First-principles data

trigonal Cu7 Si2 (P3̄m1)
functional: DFT-r2SCAN
density of electronic states g(E) within roughly 0.2 eV on either side of the Fermi level: 0.230 states/eV per atom

Ru6AgCu (C2/m)
functional: DFT-HSE06
density of electronic states g(E) within roughly 0.2 eV on either side of the Fermi level: 0.933 states/eV per atom